Simulation summary

Crystal, Symmetry, Case, Method, Remark, Result
CaLa2Te3, P-3m1, +1.8% shear strain between [0001] and [1-100], DFT (PBEsol), -, N(E) within ~0.2 eV of EF 0.491 states/eV per atom; energy difference ΔE with respect to the unstrained lattice 1.465 meV/atom; shear stress component 0.815 GPa
Mn2RuAl3, No. 123, -, r2SCAN meta-GGA, doubtful, isotropic shear modulus μ (Hill approximation) 88.77 GPa; E_VRH 217.6 GPa; C11 204.6 GPa; C12 106.9 GPa; C13 86.30 GPa; C33 220.4 GPa
IrSbP, No. 14, -3% biaxial strain in the (001) plane, r2SCAN meta-GGA, -, largest P–ligand distance in the first coordination shell 2.506 Å; lattice strain Δd/d0 of the (001) planes 1.710 %
YTaAs, No. 139, +1.5% biaxial strain in the (001) plane, r2SCAN meta-GGA, -, N(E) within ~0.2 eV of EF 0.578 states/eV per atom; energy difference ΔE with respect to the unstrained lattice 7.675 meV/atom; direction-averaged in-plane stress σip (positive for tension) 3.846 GPa
KHBrI, Pm, -, DFT (PBEsol), -, heat of formation -1.0 eV atom⁻¹
Ba2SrPbSe4, No. 10, +1.5% biaxial strain in the (001) plane, r2SCAN meta-GGA, -, energy difference ΔE with respect to the unstrained lattice 3.039 meV/atom; direction-averaged in-plane stress σip (positive for tension) 0.961 GPa
L12 FePt3, No. 221, -, PBEsol+DMFT, not the ground state, largest persistent d-electron local moment in the paramagnet 2.925 μ_B; largest instantaneous d-shell moment m_inst 3.062 μ_B
Al3B2P3As2, R3m, -0.75% biaxial strain in the (0001) plane, HSEsol, without LO-TO splitting, ω_max(Γ) 766 1/cm
GeSbTe3, No. 11, -, rVV10, -, V/N 32 A^3/atom
Ca4Pt2FeNiN2, No. 139, +1.6% biaxial strain in the (001) plane, HSE06 hybrid DFT, doubtful, net magnetization 0.2 μB per atom
Pb2SSe, No. 141, -, r2SCAN meta-GGA, -, minimum optical phonon frequency ω_min at the Γ point (imaginary modes negative) -27.83 1/cm
CoPt3Al4, R3, at 6 GPa, r2SCAN meta-GGA, without LO-TO splitting, ω_max(Γ) 392 1/cm
Sc6Ga2O, No. 225, -, SCAN, "doubtful: the average over energy may be far from the value at the Fermi level itself, and can even change the other way", N(E) within ~0.2 eV of EF 1.030 states/eV per atom
CdZn2S3, No. 119, +2.25% biaxial strain in the (001) plane, Stillinger-Weber (force field), -, energy difference ΔE with respect to the unstrained lattice 8.276 meV/atom; direction-averaged in-plane stress σip (positive for tension) 2.718 GPa
Ti4ZnCoN2, No. 38, +2.4% biaxial strain in the (010) plane, r2SCAN meta-GGA, -, calculated E_gap 0.0 eV
Sc2AlGa, No. 225, -, HSE06 hybrid DFT, -, heat of formation -0.5 eV atom⁻¹
Ba3Mg2As4, No. 12, at 1.5 GPa, SOGGA, -, V/N 27 A^3/atom
Ba2SrMg, No. 216, -, rev-vdW-DF2, -, calculated E_gap 0.0 eV
SrGeP, P4/nmm, -, MACE-MPA-0 (machine-learned potential), -, V/N 27 A^3/atom
HfZr3Ir4As4, P-43m, -, PET-OMAD-S (machine-learned potential), -, isotropic shear modulus μ (Hill approximation) 47.41 GPa; E_VRH 128.5 GPa; maximum phonon frequency at Γ (simulation cell) 237.1 1/cm; enthalpy of mixing ΔH_mix from the F-43m end members ZrIrAs and HfIrAs -0.916 meV/atom; Poisson's ratio (Voigt–Reuss–Hill average) 0.355; longitudinal wave velocity of the polycrystalline aggregate 4.354 km s⁻¹
Sn4CGe3, P-4m2, -, r2SCAN+rVV10+SOC, -, V/N 25 A^3/atom
CsCu4P3, No. 166, -, DFT (PBEsol), -, N(E) within ~0.2 eV of EF 0.454 states/eV per atom; isotropic shear modulus μ (Hill approximation) 29.45 GPa; E_VRH 77.43 GPa; C11 112.5 GPa; C12 59.30 GPa; C13 37.55 GPa
Hf4RhIn, No. 123, -2.4% biaxial strain in the (001) plane, r2SCAN+rVV10, -, N(E) within ~0.2 eV of EF 0.623 states/eV per atom
Zr6ScGa2N3, C2/m, -, DFT (PBEsol), -, minimum optical phonon frequency ω_min at the Γ point (imaginary modes negative) 57.12 1/cm
TiSiC2, No. 115, +1% uniaxial strain along [001], evGW0@r2SCAN, -, calculated E_gap 0.9 eV
HgGa4Sb4Te, No. 160, -1% uniaxial strain along [11-20], r2SCAN+SOC, -, calculated E_gap 0.0 eV
Nb5VMo2, No. 5, -, HSE06 hybrid DFT, -, calculated E_gap 0.0 eV
NaMgHgSb, F-43m, -, r2SCAN+rVV10, -, heat of formation -0.4 eV atom⁻¹
In4P3Sb, Pmm2, on the lattice of In4As3Sb, GFN1-xTB (tight binding), without LO-TO splitting, ω_max(Γ) 307 1/cm
Al5P3As2, No. 119, -, DFT (PBEsol), -, K0 81 GPa
Ga2Al4AsSb5, No. 156, -, r2SCAN+SOC, -, electron effective mass 0.09 m_0
ZrCoPtZn, F-43m, on the lattice of ZrCoNiZn, DFT-LDA, -, net magnetization 0.1 μB per atom